Calculations on the (120) facet of scandium hafnium silicide ScHf5Si4 (space group P4/m) with DFT (r2SCAN) yield a work function of 4.04 eV.